Calculated properties

1. CaNbPt (space group #216): r²SCAN density 7.82 g/cm^3, ΔE vs. competing phases 684 meV atom⁻¹, atomization energy per atom 4.76 eV/atom, N(EF) 0.74 per eV per atom
2. HgPO3Br (space group #4): r²SCAN+rVV10 highest Γ-point phonon frequency without LO–TO splitting 1243 cm^-1, position of the strongest Raman peak between 120 and 400 cm⁻¹ 224 cm^-1, absolute Raman efficiency of the dominant line in the 120–400 cm⁻¹ window 484.3 10⁻⁹ per cm and steradian, Raman efficiency summed over all non-longitudinal modes between 120 and 400 cm⁻¹ 746.2 10⁻⁹ per cm and steradian, area of the dominant Raman band in the 120–400 cm⁻¹ window normalised to the whole-spectrum area 30 %
3. BaTl2 (space group #194): r²SCAN computed band gap 0.00 eV
4. Ba3Sc2O5S (space group P4/mmm): HSE computed minimum direct band gap 3.97 eV